Computed values

1. NaCdSb [Pnma], +0.8% biaxial strain in the (001) plane: MACE-MPA-0 (machine-learned potential) lowest zone-centre optic mode frequency (negative when imaginary) 37.82 cm-1
2. GeSi5 [P3m1], +1.5% biaxial strain in the (0001) plane: optB88-vdW lowest zone-centre optic mode frequency (negative when imaginary) 87.43 cm-1